compound; case; theory; remark; result
rupture of the B–O bond of BF2-OSi(OH)3 (a molecular model of borosilicate glass) by the OH⁻ anion in water; 3 extra explicit H2O, [etchant] = 1 M, associative pathway; r2SCAN-D4/SMD//B3LYP-D4; "this method missed its lab check; the change with temperature is unreliable; rough, as its top isn't a saddle"; log10 of the Eyring rate per bond in s⁻¹ (80 °C, 1 mol/L of etchant) -0.1
aqueous Zn(OH)(H2O)2-SeH + HCl reaction (Zn–Se cleavage, ZnSe cluster model); pathway with the new ligand coordinating to the metal first, 3 additional explicit waters, preformed etchant complex at 1 mol/L; PBE0-D3(BJ)/SMD//B3LYP-D4; "this method missed its lab check; the change with temperature is unreliable; the metal has fewer neighbors than in many solids, so may react far more easily than its film; the metal may hold too few waters; ωB97M-V's barriers on metals are below measured ones"; log10 of the Eyring rate per bond in s⁻¹ (80 °C, 1 mol/L of preassociated etchant) 4.3
hydrolytic cleavage of the indium–oxygen bond of the In2O3 model compound InCl2(H2O)-OIn(OH)2(H2O) by H3O⁺ in aqueous acid; 1 M etchant, +3 explicit H2O, hydrolytic cleavage; PBE0-D3(BJ)/SMD//B3LYP-D4; "this method missed its lab check; the change with temperature is unreliable; the metal has fewer neighbors than in many solids, so may react far more easily than its film; the metal may hold too few waters; ωB97M-V's barriers on metals are below measured ones; forms with a further bridge, which can be much lower, were left out"; "log10 of the Eyring rate per bond in s⁻¹ (80 °C, 1 mol/L of etchant) 8.0; log10 of the Eyring rate per bond in s⁻¹ (160 °C, 1 mol/L of etchant) 8.7"
H2O2/HF(aq) oxidation of the Si-H bond of SiH-H at the edge of an H-passivated 10-Si-atom cage cut from bulk silicon, mimicking (100) silicon; 3 additional explicit water molecules, 1 M preassociated etchant, single-step oxidation; LC-ωPBE-D3(BJ)/SMD//B3LYP-D4; "this method missed its lab check; the change with temperature is unreliable"; log10 of the Eyring rate per bond in s⁻¹ (80 °C, 1 mol/L of preassociated etchant) -11.9
H3PO4-assisted hydrolysis of the Si-H bond in SiH2(GeH3)-H, a SiGe cluster model, in water; microsolvated by 3 additional H2O, c(etchant) = 1 mol/L, direct path without an adduct; r2SCAN-D4/SMD//B3LYP-D4; "this method missed its lab check; the change with temperature is unreliable"; "log10 of the Eyring rate per bond in s⁻¹ (80 °C, 1 mol/L of etchant) -6.3; log10 of the Eyring rate per bond in s⁻¹ (160 °C, 1 mol/L of etchant) -4.5"
H2SO4-induced Ti–N bond rupture in the oxidized titanium nitride surface model Ti(OH)3-NHTi(OH)3 under aqueous conditions; pathway with the new ligand coordinating to the metal first, 3 additional explicit waters, preformed etchant complex at 1 mol/L; PBE0-D3(BJ)/SMD//B3LYP-D4; "this method missed its lab check; the change with temperature is unreliable; the metal has fewer neighbors than in many solids, so may react far more easily than its film; the metal may hold too few waters; ωB97M-V's barriers on metals are below measured ones; forms with a further bridge, which can be much lower, were left out"; "log10 of the Eyring rate per bond in s⁻¹ (80 °C, 1 mol/L of preassociated etchant) 8.0; log10 of the Eyring rate per bond in s⁻¹ (160 °C, 1 mol/L of preassociated etchant) 9.2"
cleavage of the Ti-N bond by aqueous F⁻ in the TiF3-NH2 cluster model of an oxidized Ti nitride surface; explicit solvation by 3 further H2O, 1 mol dm⁻³ etchant, mechanism in which the metal first coordinates the new ligand; PBE0-D3(BJ)/SMD//B3LYP-D4; "this method missed its lab check; the change with temperature is unreliable; the metal has fewer neighbors than in many solids, so may react far more easily than its film; the metal may hold too few waters; ωB97M-V's barriers on metals are below measured ones"; log10 of the Eyring rate per bond in s⁻¹ (80 °C, 1 mol/L of etchant) 7.2
the aqueous cleavage of the Si-N bond of Si(NH2)2-NH in the ring Si(NH2)2NH(SiH2NH)3 (a cluster model of silicon nitride) by F⁻; 3 further explicit waters, etchant at 1 mol/L, associative path; r2SCAN-D4/SMD//B3LYP-D4; "this method missed its lab check; the change with temperature is unreliable; ωB97M-V's Si-N barriers are far below those from measured etch rates"; log10 of the Eyring rate per bond in s⁻¹ (80 °C, 1 mol/L of etchant) 0.0
hydrolytic cleavage of the indium–phosphorus bond of the InP model compound In(OH)2(H2O)-PH2 by H3O⁺ in aqueous acid; 1 M etchant, +6 explicit H2O, hydrolytic cleavage; PBE0-D3(BJ)/SMD//B3LYP-D4; "this method missed its lab check; the change with temperature is unreliable; the metal has fewer neighbors than in many solids, so may react far more easily than its film; the metal may hold too few waters; ωB97M-V's barriers on metals are below measured ones"; "log10 of the Eyring rate per bond in s⁻¹ (80 °C, 1 mol/L of etchant) 2.8; log10 of the Eyring rate per bond in s⁻¹ (160 °C, 1 mol/L of etchant) 4.5"
Si nitride Si-N bond cleavage by H2F3⁻ (Si(OH)2F-NHSiH3 cluster, aqueous phase); 3 extra explicit H2O, [etchant] = 1 M, associative pathway; ωB97M-V/C-PCM//B3LYP-D4; "this method missed its lab check; the change with temperature is unreliable; ωB97M-V's Si-N barriers are far below those from measured etch rates"; log10 of the Eyring rate per bond in s⁻¹ (80 °C, 1 mol/L of etchant) 3.8
Si-N bond-breaking reaction in wet etching of silicon nitride by aqueous F⁻ (cluster model SiF3-N(SiH3)2); 4 extra explicit H2O, [etchant] = 1 M, associative pathway; LC-ωPBE-D3(BJ)/SMD//B3LYP-D4; "this method missed its lab check; the change with temperature is unreliable; ωB97M-V's Si-N barriers are far below those from measured etch rates"; log10 of the Eyring rate per bond in s⁻¹ (80 °C, 1 mol/L of etchant) 5.7
Si–Si oxidation by HO2⁻(aq) in silicon modeled as the SiH(SiH3)2-SiH3 cluster; 4 more waters included explicitly, 1 mol dm⁻³ etchant, oxidation proceeds stepwise; r2SCAN-D4/SMD//B3LYP-D4; "this method missed its lab check; the change with temperature is unreliable"; log10 of the Eyring rate per bond in s⁻¹ (80 °C, 1 mol/L of etchant) 6.2